Calculated properties

[r2SCAN] BeHgS2 in Cm: d_min(Hg–first shell) = 2.506 Å, d_max from Hg to its first coordination shell = 2.574 Å
[HSE06] HgBeZn₂S₂Se₂ in P2, monoclinic: d_min(Hg–first shell) = 2.536 Å, d_max from Hg to its first coordination shell = 2.603 Å